{"formula": "monoclinic InUCl4", "sg": "C2/c", "xc": "r2SCAN+U shifted to the HSE06 gap", "threshold energy for direct absorption of 1 per micrometer [eV]": 2.88, "calculated optical absorption onset relative to Eg [eV]": 0.06, "threshold energy for direct absorption of 10 per micrometer [eV]": 3.05, "α at 589 nm (direct transitions only) [per μm]": 0.00, "theoretical maximum power conversion efficiency of a 0.5 μm thick solar cell from direct absorption [%]": 5.8}
{"formula": "La2RuRh3Ge4", "sg": "P-4m2", "xc": "r²SCAN", "unscreened Drude plasma energy [eV]": 3.33, "minimum unscreened plasma energy over polarizations [eV]": 2.89, "lowest bulk plasmon energy [eV]": 14.15, "solar absorptance αs (opaque) [%]": 48, "visible light transmittance of a 10 nm film [%]": 29, "bandwidth of hyperbolic dispersion [eV]": 0.00}
{"formula": "YRuIrSi2", "sg": "I-4m2", "xc": "r²SCAN", "imaginary dielectric function ε2 (interband only) at 3 eV": 9.4, "imaginary dielectric function ε2 (interband only) at 5 eV": 9.1}
{"formula": "Ac2NiNpO8", "sg": "P-1", "xc": "r2SCAN+U", "average partial charge on nickel by Bader partitioning [e]": 1.29, "average partial charge on actinium by Bader partitioning [e]": 2.34, "average partial charge on neptunium by Bader partitioning [e]": 2.95, "average partial charge on oxygen by Bader partitioning [e]": -1.11}
{"formula": "rhombohedral Sc8AsP3Te4", "sg": "R-3m", "xc": "r²SCAN", "plasma energy [eV]": 3.37, "vF,rms [×10⁵ m/s]": 4.62, "interconnect figure of merit ρλ [×10⁻¹⁶ Ω m²]": 21.1, "lowest free-carrier plasma energy [eV]": 2.06, "max. plasma freq. [eV]": 3.86, "product of bulk resistivity and mean free path (ρ0λ) along the optimal axis [×10⁻¹⁶ Ω m²]": 16.2}
{"formula": "tetragonal CaInMo2O8", "sg": "I-4", "xc": "r2SCAN+U", "electron band mass [m_0]": 4.90}
{"formula": "rhombohedral Cs4Ac3BiS8", "sg": "R-3m", "xc": "r2SCAN+rVV10", "Bader volume averaged over Cs sites [Å3]": 38.4, "Bader volume averaged over Bi sites [Å3]": 23.7, "Bader volume averaged over Ac sites [Å3]": 25.2, "Bader volume averaged over S sites [Å3]": 35.3}
{"formula": "tetragonal TiAuIn2", "sg": "P4/mmm", "xc": "r²SCAN", "formation energy [eV/atom]": -0.28}
{"formula": "rhombohedral CsBiSe2", "sg": "R3m", "xc": "r2SCAN+rVV10", "formation energy [eV/atom]": -0.92}
{"formula": "monoclinic Na3BiPu2Se6", "sg": "C2/m", "xc": "HSE", "calculated Eg^dir [eV]": 2.67}
{"formula": "monoclinic K3AcNp2Se6", "sg": "C2/m", "xc": "r2SCAN+rVV10 shifted to the HSE06 gap", "static refractive index n(0)": 2.34, "optical dielectric constant": 5.46, "refractive index n (λ = 589 nm)": 2.67, "Δn(λ → ∞)": 0.287, "optical anisotropy Δn (589 nm)": 0.685, "threshold energy for direct absorption of 1 per micrometer [eV]": 1.77}
{"formula": "orthorhombic In2Po3", "sg": "Imm2", "xc": "r2SCAN+rVV10", "Bader volume averaged over In sites [Å3]": 27.3, "Bader volume averaged over Po sites [Å3]": 45.8}